Calculated properties

compound	space group	theory	valence-band spin-splitting energy [meV]	valence-band spin-splitting coefficient α [eV Å]	conduction-band spin splitting [meV]	CB spin-splitting coefficient α [eV Å]
triclinic Na2SiO2(OH)2·4H2O	P-1, triclinic	r2SCAN + spin-orbit coupling	0.00	0.00	0.00	0.00
triclinic C13H14OS	P-1, triclinic	r2SCAN + spin-orbit coupling	0.00	0.00	0.00	0.00